Within r²SCAN+rVV10, a 2-atom Ni cluster on α-cristobalite SiO2(101) with 4.9 F per nm² (unreacted with the surface) (remark: this method missed its lab check; rests on an intact structure that is metastable against reacting with the surface; the flat form isn't level) is found to have an energy of the heaped or upright form less the flat-lying form of 0.28 eV.
Sn_4 on clean Ti-terminated TiN(111) (no chemical reaction with the support) was studied in RPBE (remark: the same calculation in r2SCAN+rVV10 missed its lab check; the slab's magnetism may be an artefact), where its energy of the heaped or upright form less the flat-lying form equals 0.72 eV.
a 2-atom Rh cluster on a free monolayer of MoS2, with one top S in 16 missing (unreacted with the surface) was studied in rev-vdW-DF2 (remark: the same calculation in r2SCAN+rVV10 missed its lab check; only one of the forms has an atom in the vacancy), where its energy of the heaped or upright form less the flat-lying form equals 3.33 eV.
Ir_6 on Si(111):CH3, one CH3 per outermost Si atom (no chemical reaction with the support) was studied in r²SCAN+rVV10 (remark: this method missed its lab check; may include a change of the surface itself; a larger cell may hold a lower, longer shape; rests on an intact structure that is metastable against reacting with the surface; the flat form isn't level), where its energy of the heaped or upright form less the flat-lying form equals -0.90 eV.
Within RPBE, 2-atom Zn cluster on the Ru(0001) surface (no chemical reaction with the support) (remark: the same calculation in r2SCAN+rVV10 missed its lab check) is found to have an energy of the heaped or upright form less the flat-lying form of 0.86 eV.